DFT results

When a K–S defect pair (K_i–S_O) in alpha-quartz SiO2 (P3_221, No. 154) is calculated with HSE (remark: the host may rearrange around S_O–K_i(0); the host may rearrange around S_O–K_i(-1)), the metastable transition level above valence band (0/-1) is 5.41 eV and the metastable transition level below conduction band (0/-1) is 2.38 eV. We ran r²SCAN on the (100) facet of YAu2GaAl (P4/nmm, No. 129) (YAu2GaAl-terminated, with YAu2GaAl beneath) and found that its tensile surface stress averaged over directions is 1.0 N/m. When the (10-10) facet of SrPdP (P6_3/mmc, No. 194) (terminated by P (out of PdP), with Pd (out of PdP) and 2 Sr beneath) is calculated with r²SCAN, the tensile surface stress averaged over directions is 0.0 N/m. We ran r²SCAN on the (111) surface of Ti2Ni (Fd-3m) (ending in 3 Ti over Ti) and found that its work function is 3.96 eV. When a vacancy on the Mg sublattice (VMg) in wolframite-type MgWO4 (at the chemical potential limit most favorable to the defect) is calculated with r2SCAN with HSE06 band edges (remark: further charges may be stable), the formation energy with Fermi level at valence band top (charge +3) is 1.01 eV, the formation energy with Fermi level at valence band top (charge +2) is 1.73 eV, the formation energy with Fermi level at valence band top (charge +1) is 3.11 eV, the formation energy with Fermi level at valence band top (charge 0) is 4.58 eV, the formation energy with Fermi level at valence band top (charge -1) is 5.54 eV and the formation energy with Fermi level at valence band top (charge -2) is 6.90 eV. When the (010) facet of C12H10MgO5S (C2/c, No. 15) (terminated by 2 H, with C2H2 beneath, from the bulk band edges) is calculated with HSE, the ionization potential is 5.38 eV. When a Sn-on-Na antisite defect (SnNa) in K3Na2SnP3 (Cmce, No. 64) (Wyckoff 8d, x = 0.24, y = 0, z = 0) is calculated with r2SCAN+rVV10 with HSE06 band edges, the zero phonon line (electron capture at charge +2) is 1.15 eV, the relaxation energy (electron capture at charge +2) is 0.42 eV, the mean phonon energy (electron capture at charge +2) is 24 meV, the lower bound on the Huang Rhys factor (electron capture at charge +2) is 17.8, the classical barrier to nonradiative capture (electron capture at charge +2) is 0.32 eV and the emission peak if radiative (electron capture at charge +2) is 0.73 eV. We ran r2SCAN+rVV10 with HSE06 band edges on Se vacancy in Nb2Se9 (P-1) (site 2i at 0.23 0.43 0.09, in the growth that favours it most) (remark: further charges may be stable; From another starting structure this defect rearranged the whole cell, so a lower form exists, its energies are upper limits, and its levels may be wrong) and found that its formation energy with Fermi level in mid gap is 0.70 eV.